DFT results

With PBEsol, we obtain for ThPdSiO [P4/nmm] a bulk modulus B of 146 GPa.
With r2SCAN, we obtain for Y17Zr20N40 [R-3m] a bulk modulus B of 174 GPa.